Simulation summary

With LDA, we obtain for PtRu in P4/nmm a formation energy of -0.04 eV per atom.

With HSE06, we obtain for Hg3MgS4 in I-42m a volume of 25.1 Å³ per atom.

With PBEsol+SOC, we obtain for Al3Ag2Sr in P6/mmm a density of states within about 0.2 eV of the Fermi level of 0.302 states/eV per atom.

With LDA, we obtain for Hf2NiAl in Pmm2 a density of states within about 0.2 eV of the Fermi level of 0.938 states/eV per atom and a mean Fermi velocity of 2.176 10⁵ m/s.